DFT results

crystal & space group & functional & polycrystalline shear modulus in the Voigt-Reuss-Hill approximation [GPa] & modulus of elasticity (Hill average) [GPa] & ν (Hill average) & Vickers hardness predicted by an empirical model [GPa] & longitudinal sound velocity vl (polycrystalline) [km/s] & polycrystalline transverse sound velocity [km/s] \\
\hline
AlGaB2As4 & Amm2, orthorhombic & SevenNet-l3i5 (machine-learned potential) & 35.68 & 88.89 & 0.246 & 5.388 & 4.673 & 2.714 \\